DFT results

We ran optB88-vdW on tetragonal HfIrGa₅ intermetallic (P4/mmm) (remark: doubtful: it includes the strain energy of another functional's geometry) and found that its formation energy is -0.34 eV atom⁻¹.